Computed values

* monoclinic lithium metaborate, (010) face, 4.4 Å thick layer: AM05 (remark: doubtful: it includes the strain energy of another functional's geometry) surface energy 1.36 J/m2
* monoclinic GeSi3C [Cm, #8], (010) face, 7.1 Å thick layer: r²SCAN (remark: doubtful: it includes the strain energy of another functional's geometry) surface energy 1.41 J/m2
* tetragonal Ti2NbN3 [I4/mmm, #139], (001) face, 12.8 Å thick layer: r2SCAN+rVV10 (remark: doubtful: it includes the strain energy of another functional's geometry) surface energy 1.83 J/m2
* monoclinic ordered Mg0.6Zn0.4O [C2/m, #12], (100) face, 13.1 Å thick layer: SevenNet-l3i5 (machine-learned potential) surface energy 2.24 J/m2
* ZnSn2O5 [Cmcm], (001) surface, 10.3 Å film: rigid-ion Morse (force field) surface energy 1.99 J/m2
* fluorite-type Al2Cu, (110) face, 8.1 Å thick layer: PBEsol surface energy 1.46 J/m2
* tetragonal Ta2WRu [P4/mmm, #123], (110) face, 11.2 Å thick layer: PBE (remark: doubtful: it includes the strain energy of another functional's geometry) surface energy 2.78 J/m2
* tetragonal Ti2AgCu [P4mm, #99], (110) face, 4.5 Å thick layer: PBE (remark: doubtful: it includes the strain energy of another functional's geometry) surface energy 1.60 J/m2
* In2AlP2As [Imm2], (100) surface, 8.3 Å film: PBE surface energy 0.60 J/m2
* orthorhombic platinum monogermanide, (100) face, 8.7 Å thick layer: PBE surface energy 1.27 J/m2
* tetragonal Al3Sn [I4/mmm, #139], (100) face, 8.5 Å thick layer: PBEsol surface energy 0.72 J/m2
* trigonal ordered Cd0.5Zn0.5Se [P3m1, #156], (11-20) face, 8.2 Å thick layer: r²SCAN surface energy 0.30 J/m2
* orthorhombic Cd2ZnTe3 [Imm2, #44], (100) face, 8.9 Å thick layer: r2SCAN+D3(BJ) (remark: doubtful: it includes the strain energy of another functional's geometry) surface energy 0.38 J/m2
* orthorhombic PtNiSi2 [Pmn21, #31], (100) face, 7.0 Å thick layer: PBE surface energy 1.57 J/m2
* monoclinic YSc2In2N5 [C2/m, #12], (100) face, 18.7 Å thick layer: PBE (remark: doubtful: it includes the strain energy of another functional's geometry) surface energy 2.07 J/m2
* orthorhombic TaWN2 [Imm2, #44], (100) face, 4.4 Å thick layer: PBE surface energy 2.54 J/m2
* BaAg2As2 [I4/mmm], (100) surface, 9.0 Å film: PBE (remark: doubtful: it includes the strain energy of another functional's geometry) surface energy 0.77 J/m2
* PbCd4Se5 [Imm2], (100) surface, 4.4 Å film: PET-MAD-S 1.6 (machine-learned potential) surface energy 0.27 J/m2
* hcp Ru [P63/mmc], (10-10) surface, 11.7 Å film: PBEsol surface energy 3.38 J/m2
* rhombohedral ordered Ga0.4Al0.6As0.8Sb0.2 [R3m, #160], (11-20) face, 6.1 Å thick layer: PBEsol surface energy 0.72 J/m2
* Tl [Im-3m], (111) surface, 5.7 Å film: PET-OMAD-S (machine-learned potential) surface energy 0.42 J/m2 [lab value: Tl (phase not stated): mean surface energy = 0.56 J/m² (553 K)]
* fcc titanium, (001) face, 12.3 Å thick layer: LDA surface energy 1.92 J/m2 [lab value: Ti (phase not stated): mean surface energy = 1.69 J/m² (at melting point)]
* rhombohedral Hf2Zr2N3 [R3m, #160], (11-20) face, 8.0 Å thick layer: PBE surface energy 2.24 J/m2
* tetragonal Ti4NbN5 [I4/m, #87], (100) face, 6.8 Å thick layer: PET-MAD-S 1.6 (machine-learned potential) surface energy 1.84 J/m2
* orthorhombic ordered PbS0.6Se0.4 [Imm2, #44], (100) face, 8.6 Å thick layer: PET-MAD-S 1.6 (machine-learned potential) surface energy 0.28 J/m2
* monoclinic Sn4Ge3 [C2/m, #12], (001) face, 12.3 Å thick layer: PBEsol surface energy 0.41 J/m2
* orthorhombic CoNiSi4 [Pmmn, #59], (100) face, 7.6 Å thick layer: PBE surface energy 1.48 J/m2
* trigonal Bi3Se2S [P-3m1, #164], (11-20) face, 6.8 Å thick layer: PBEsol surface energy 0.39 J/m2
* elemental bismuth-I, (11-20) face, 9.0 Å thick layer: PET-OMat-S (machine-learned potential) surface energy 0.33 J/m2 [lab value: Bi (phase not stated): mean surface energy = 0.55 J/m² (523 K, approximate value)]
* orthorhombic RhIrO4 [Cmmm, #65], (100) face, 12.8 Å thick layer: PBE surface energy 1.52 J/m2
* rutile magnesium difluoride, (100) face, 7.0 Å thick layer: PBEsol+D3 surface energy 1.02 J/m2
* tetragonal germanium(IV) oxide (GeO2) [I41/amd, #141], (001) face, 11.4 Å thick layer: PBE+D3(BJ) (remark: doubtful: it includes the strain energy of another functional's geometry) surface energy 1.93 J/m2